DFT results

BaPt6B2 (P6/mmm) was studied in r2SCAN, where its mean Bader charge (Ba) equals 1.32 e, its mean Bader charge (Pt) equals -0.38 e and its mean Bader charge (B) equals 0.48 e.